Calculated properties

According to DFT (PBEsol), the neutral point defect V$_{\mathrm{Zr}}$ in ZrTaNb$_2$N$_4$ [P$\bar{6}$m2] (32-atom cell, μ$_i$ = μ$_i$(pure element)) has a defect formation energy of 2.4 eV.